Simulation summary

PBEsol predicts that Tb1 Te2 (P4/nmm) (+2.25% (001) biaxial strain, out-of-plane dimension fixed) has a net spin moment of 1.95 μB/atom.